DFT (LDA) predicts that Cu substituting for Zn (site 2 of 2) in BeHgZn2S4 in R3m (1 in 8) (remark: doubtful: the moment doesn't fit the electron count, so bands are partly filled on this k-mesh) has a net magnetic moment of the simulation cell (spin only) of 0.555 μB and a highest spin moment of any atom of 0.117 μB.